First-principles data

Compound & Symmetry & Functional & Average iron spin moment with its induced spin polarisation included [μ_B] \\
\hline
FeIrBr$_6$ & P$\bar{3}$1c & r2SCAN+U+rVV10 & 5 \\